K2Pu3O8(SeO3)2 [P-1]
functional: r²SCAN
nearest neighbours (Se–O): 1.70 Å
nearest neighbours (Pu–O): 1.77 Å
nearest neighbours (K–O): 2.76 Å

Ag2MnGeTe4 [I-42m]
functional: HSE
calculated band gap: 0.8 eV

YCuZnIn [F-43m]
functional: r²SCAN
colour CIELAB (L*): 83
colour CIELAB (a*): 0.00
colour CIELAB (b*): 5
colour CIELAB (C*): 5

Ta2NbIn [P4/mmm]
functional: r²SCAN
interband ε2 (0.5 eV): 47
interband ε2 (0.75 eV): 38
interband ε2 (1 eV): 37
interband ε2 (1.25 eV): 38
interband ε2 (1.5 eV): 35
interband ε2 (2 eV): 26

FrUI6 [C2]
functional: r²SCAN+U
distance to the next valence band of its spin: 0.05 eV

CoNi4Ir2 [C2/m]
functional: r²SCAN
site moments (Co): 2.06 μB
site moments (Ir): 0.69 μB

La2Ag3ZnIn4 [P-4m2]
functional: r²SCAN
absorption of a small sphere in water (400 to 700 nm): 19 μm²/μm³
absorption of a small sphere in water (700 to 1350 nm): 6.6 μm²/μm³

LaIr2Si [I41/amd]
functional: r²SCAN
permittivity at 633 nm (ε1): 6.3
permittivity at 633 nm (ε2): 23

Sc5HfN6 [C2/m]
functional: r²SCAN
field gradient Vzz (Hf): -0.49 ×10²¹ V/m²
field gradient's asymmetry (Hf): 0.22
quadrupole coupling size (Hf): 40.0 MHz
highest NQR line (Hf): 8.52 MHz

Sc2Cu2Zn3 [C2/m]
functional: r²SCAN
mean Bader charge (Sc): 1.52 e
mean Bader charge (Cu): -0.95 e
mean Bader charge (Zn): -0.38 e

Th6Mg23 [Fm-3m]
functional: r²SCAN
colour CIELAB (L*): 90
colour CIELAB (a*): -1
colour CIELAB (b*): 6
colour CIELAB (C*): 6

SrCdBiI [R-3m]
functional: r²SCAN+rVV10
electrons per atom (filled shells, Cd 4d): 10
band centre from the valence band top (filled shells, Cd 4d): -8.95 eV
electrons per atom (filled shells, Bi 6s): 1.9
band centre from the valence band top (filled shells, Bi 6s): -10.78 eV
electrons per atom (filled shells, Bi 6p): 4.7
band centre from the valence band top (filled shells, Bi 6p): -2.03 eV